When Na2MgHf2S6 (C2/m) is calculated with r²SCAN + SOC, the VB spin splitting is 0.00 meV, the valence-band spin-splitting coefficient α is 0.00 eV Å, the conduction-band spin splitting Δc is 0.00 meV and the conduction-band spin-splitting coefficient α is 0.00 eV Å.
We ran r²SCAN+rVV10 on C6H5F (P43212) and found that its average C Bader charge is 0.05 e, its average H Bader charge is 0.08 e and its average F Bader charge is -0.70 e.